DFT results

Within r2SCAN+rVV10, GeTe5 in Cmcm is found to have a V/N of 33.8 Å^3/atom.
Within DFT-LDA, NaBe2Zn2P3 in R-3m (R-3m order with 100% unlike pairs) (remark: doubtful: it includes the strain energy of another functional's geometry) is found to have an enthalpy of formation of -0.24 eV atom⁻¹.
K2ZrTaO6 in Fm-3m was studied in hybrid DFT (HSE06), where its wavenumber of the lowest-lying optical phonon at the Brillouin zone centre (negative if imaginary) equals 158.9 cm⁻¹.
MnMoSe3Te in Pm, monoclinic was studied in rev-vdW-DF2, where its density equals 6.727 g/cm³, its ⟨dNN⟩ equals 2.495 Å, its a equals 5.707 Å, its b-axis lattice constant equals 3.407 Å, its unit cell dimension c equals 6.841 Å and its β (conventional cell) equals 107.0 degrees.
Pb2FeAsO6 in Fm-3m, cubic was studied in PET-OMat-S (machine-learned potential) (remark: not the ground state), where its Voigt–Reuss–Hill shear modulus equals 74.92 GPa, its Hill-averaged Young's modulus equals 194.2 GPa, its C11 equals 229.3 GPa, its C12 equals 123.4 GPa, its C44 equals 94.52 GPa and its Poisson's ratio from the Hill-averaged bulk and shear moduli equals 0.296.
Within PET-OMat-S (machine-learned potential), CsHgSbCl6 in P312 (remark: without LO-TO splitting) is found to have an ω_max(Γ) of 237 cm⁻¹.
Within SOGGA, TiW2Al6 in C222, orthorhombic (pressure: 12 GPa) is found to have a density of states within about 0.2 eV of the Fermi energy of 0.761 states/eV per atom.
BaMn2PBi in I4mm, tetragonal was studied in DFT (PBEsol) (remark: not the ground state; doubtful), where its magnetocrystalline anisotropy energy (positive for an easy axis) equals 0.367 meV atom⁻¹ and its MAE density (easy axis if positive) equals 2.773 MJ/m³.
Within WC, Nb5Ir4Pd in P4/mmm, tetragonal (ε_[001] = +2%, uniaxial) is found to have a computed band gap Eg of 0.00 eV.
Within optB88-vdW, In5Te6 in C2/m, monoclinic (remark: doubtful: it includes the strain energy of another functional's geometry) is found to have an enthalpy of formation of -0.28 eV atom⁻¹.
C6H16B2Cl4N2 in P-1, triclinic (+4.5% biaxial strain in (001), no Poisson relaxation) was studied in r2SCAN+D3(BJ)-ATM, where its mh* (harmonic average over directions) equals 4.472 m0.
Within BEEF-vdW, Ti3Co5 in Cmmm, orthorhombic is found to have a computed band gap Eg of 0.00 eV.
Au7Ni2 in P-31m, trigonal was studied in SevenNet-l3i5 (machine-learned potential) (remark: without LO-TO splitting), where its ω_max(Γ) equals 133 cm⁻¹.
NiIn2S4 in I-4 was studied in DFT (r2SCAN), where its net magnetic moment μ equals 0.29 μB per atom.
Within DFT (r2SCAN), MoIr2Co in Cmcm, orthorhombic (-0.75% biaxial strain parallel to (001)) is found to have a density of states within about 0.2 eV of the Fermi energy of 0.837 states/eV per atom, a strain energy per atom of 3.250 meV atom⁻¹ and a half-trace of the in-plane stress tensor (compression negative) of -5.018 GPa.
Ga7Bi3As2Sb2 in R3m, rhombohedral was studied in PET-MAD-S 1.6 (machine-learned potential), where its C44 equals 27.40 GPa, its Poisson's ratio from the Hill-averaged bulk and shear moduli equals 0.250, its aggregate compressional wave velocity VP equals 3.752 km s⁻¹, its transverse sound velocity vt of the polycrystalline aggregate equals 2.167 km s⁻¹ and its ΘD (elastic) equals 234.5 K.